compound & space group & theory & remark & result \\
\hline
CoNi2Al3 & P4/mmm & r²SCAN & metallic, and in good metals electrons carry most of the heat & ratio of bulk modulus to shear modulus 1.79; longitudinal elastic wave velocity (v$_l$) 7.12 km/s; sound velocity v$_T$ (shear mode) 4.03 km/s; average sound velocity 4.48 km/s; Θ$_D$ 588 K; κ$_L$,min 1.6 W/m·K \\
LaCo4Zn8 & I4/mmm & r²SCAN & - & shortest Co–Co bond length 2.42 Å; Co–Zn nearest-neighbor distance 2.52 Å; shortest Zn–Zn bond length 2.61 Å; La–Zn nearest-neighbor distance 3.10 Å \\
monoclinic Hg$_2$SnS & P2$_1$/m, no. 11 & r2SCAN+rVV10 & - & CIE 1976 lightness 76; CIE a* 3; CIELAB yellow-blue coordinate b* 0.00; chroma (C*$_{ab}$) 3 \\
CaAg3Pd4O12 & Im-3 & r²SCAN & metallic, and in good metals electrons carry most of the heat & ratio of bulk modulus to shear modulus 3.52; longitudinal elastic wave velocity (v$_l$) 6.09 km/s; sound velocity v$_T$ (shear mode) 2.76 km/s; average sound velocity 3.12 km/s; Θ$_D$ 414 K; κ$_L$,min 1.3 W/m·K \\
orthorhombic Y$_2$BiWO$_8$ & Cmmm, no. 65 & r²SCAN & - & unscreened plasma energy of the conduction electrons 2.46 eV; lowest bare plasma energy over all polarisations 0.17 eV; lowest-energy plasmon 1.36 eV; interband absorption onset energy 1.64 eV; width of the transparent window on the high-energy side of the plasmon 0.28 eV; absorptance averaged over the solar spectrum in the opaque limit 77 % \\
orthorhombic RbGd$_2$CuS$_4$ & Cmcm, no. 63 & r²SCAN & - & ratio of bulk modulus to shear modulus 1.71; longitudinal elastic wave velocity (v$_l$) 4.41 km/s; sound velocity v$_T$ (shear mode) 2.53 km/s; average sound velocity 2.81 km/s; Θ$_D$ 290 K; κ$_L$,min 0.63 W/m·K \\
orthorhombic Ca$_3$Mg$_4$Zn$_4$ & Immm, no. 71 & r²SCAN & - & mean Bader charge on calcium atoms 1.33 e; mean Bader charge on magnesium atoms 1.20 e; mean Bader charge on zinc atoms -2.20 e \\
orthorhombic NaCaPaO$_4$ & Imma, no. 74 & r²SCAN & - & band gap E$_g$ neglecting spin-orbit coupling (r2SCAN) 3.65 eV \\
MgRuNbO6 & P42nm & r²SCAN & - & effective mass of conduction electrons within the a–b plane 3.2 m₀; electron mass parallel to the c-axis 7.3 m₀ \\
LaY2Ni & Cmcm & r²SCAN & - & average Bader volume per La atom 32.4 Å^3; average Bader volume per Y atom 25.2 Å^3; average Bader volume per Ni atom 30.5 Å^3 \\
trigonal Zn$_4$B$_2$S$_6$O$_{25}$ & P$\bar{3}$, no. 147 & r²SCAN & - & E above hull 0.0 meV per atom; cohesive energy 4.53 eV per atom; density 3.49 g/cm3 \\
BaAcTcN4 & P21/m & r²SCAN & - & m$_e$* (DOS) 1.6 m₀; effective density of states for electrons at T = 300 K 4.9e+19 cm⁻³; splitting between the lowest and second-lowest conduction bands 0.62 eV; m$_h$* 4.2 m₀; m$_h$* (DOS) 12 m₀; effective density of states in the valence band at 300 K 1e+21 cm⁻³ \\